* GaIn₃IrSr in Pmma, orthorhombic: r²SCAN formation energy -0.5 eV per atom